Simulation summary

[DFT (LDA)] a bilayer of SnSSe (S-Sn-Se from the bottom) on ZrS2 in AbC CaB stacking, sites lettered from the bottom, anions in capitals, strained to a common lattice (remark: not checked against measurements): stacking energy relative to AbC AbC = 77.14 meV per unit cell, vertical distance between the nearest atomic planes of adjacent layers = 3.440 angstrom, Δφ (electrostatic potential in vacuum, above minus below) = 469.0 mV